Computed values

According to r2SCAN+rVV10, one N2 molecule on free-standing graphene with a six-atom hole (one ring) whose 6 rim atoms are replaced by O (at the transition state for passing through) (remark: within the noise) has a wavenumber of the imaginary mode along the path with the sheet atoms held in place of 62 1/cm.